At the PBE level, LiGaAs2O7 (space group C2) shows an average Ga-site bond length (6 nearest neighbors) of 2.002 angstrom.
At the r²SCAN level, gallium cadmium tin oxide (Ga2Cd3SnO8) (space group Cm) shows an average Ga-site bond length (6 nearest neighbors) of 2.100 angstrom.
At the PBE level, scandium gallium nitride (ScGaN2) (space group C2/m) shows an average Ga-site bond length (6 nearest neighbors) of 2.188 angstrom.
At the PBEsol level, scandium gallium nitride (Sc2GaN3) (space group C2/m) shows an average Ga-site bond length (6 nearest neighbors) of 2.175 angstrom.
At the r²SCAN level, Ga2AlN3 (space group C2/m) shows an average Ga-site bond length (6 nearest neighbors) of 2.088 angstrom.
According to PBE, scandium indium gallium nitride (Sc2In3GaN6) (space group Cm) has an average Ga-site bond length (6 nearest neighbors) of 2.230 angstrom.
According to LDA, YScGa2N4 (space group P2/m) has an average Ga-site bond length (6 nearest neighbors) of 2.167 angstrom.